Calculated properties

the (100) tetragonal Na4InBr5 surface (I4/m, tetragonal) (9.6 Å thick film) was studied in DFT (LDA), where its calculated E_g equals 2.89 eV.

Within SevenNet-0 (machine-learned potential), tetragonal Fe3Pt2Ni5 (P4/mmm, tetragonal) is found to have a lowest zone-center optical phonon frequency (negative if imaginary) of 39.04 1/cm.

Li2TlICl2 (I-42m) was studied in DFT-HSE06, where its ΔE_f equals -1.50 eV per atom.

Within DFT-PBEsol, a neutral Ti-on-Zr antisite in ZrTi3N2 (Amm2) (24-atom cell, from the pure elements) is found to have an E_form of -0.15 eV.

Within PET-OMat-S (machine-learned potential), orthorhombic CuInAl (Ima2, orthorhombic) is found to have a ΔE_f of 0.00 eV per atom.

Within LAK, orthorhombic MgScCrS4 (Imma, orthorhombic) is found to have a maximum site-projected spin moment of 3.014 Bohr magnetons.

Within v2-sregTM, a (001)-cut slab of HfAg (t ≈ 13 Å, outermost Hf atoms replaced with Zr) is found to have a work function φ of 4.18 eV.

Within HSEsol, the (11-20) rhombohedral MgAg3Ga3 surface (R-3m, rhombohedral) (8.3 Å thick film) (remark: doubtful) is found to have an average DOS within approximately ±0.2 eV of the Fermi level of 0.275 states/eV per atom.

Within DFT (LDA), tetragonal UFe2Si2 (I4/mmm, tetragonal) is found to have an average DOS within approximately ±0.2 eV of the Fermi level of 0.929 states/eV per atom and a maximum site-projected spin moment of 0.000 Bohr magnetons.

the (110) orthorhombic Zr2Pt3Si4 surface (Cmce, orthorhombic) (10.1 Å thick film) was studied in DFT-PBEsol, where its average DOS within approximately ±0.2 eV of the Fermi level equals 0.338 states/eV per atom.

Within DFT-r2SCAN, the (100) surface of TiNb2 (I4/mmm) (11.4 Å film) is found to have a work function φ of 3.57 eV.

Within r²SCAN+D4, a neutral Li-site vacancy (site 1 of 2) in orthorhombic Cs2Li3GaO4 (Ibam, orthorhombic) (calculated in a cell of 40 atoms) is found to have a net magnetic moment of the simulation cell (spin only) of 1 Bohr magnetons and a maximum site-projected spin moment of 0.107 Bohr magnetons.

the (11-20) rhombohedral AuIn2Sn2Sb surface (R-3m, rhombohedral) (8.1 Å thick film) was studied in DFT-HSE06, where its average DOS within approximately ±0.2 eV of the Fermi level equals 0.476 states/eV per atom.

A (001) film of Fe3Co4 (about 10 Å thick ({100} on the underlying cubic axes), with Pd for the outermost Co) was studied in DFT-PBEsol, where its work function φ equals 4.96 eV.

A Pd dopant on a Li site (site 2 of 3) in rhombohedral Li5HF4 (R-3m, rhombohedral) (substituted fraction x = 1/20) was studied in DFT-r2SCAN (remark: doubtful: the result may have an error that comes from the set-up or the analysis), where its mean distance between the dopant and its 6 nearest neighbours equals 2.134 Å.

Within DFT-r2SCAN, orthorhombic Ag2HgSeI2 (Cmc21, orthorhombic) is found to have a bulk modulus K of 23 GPa.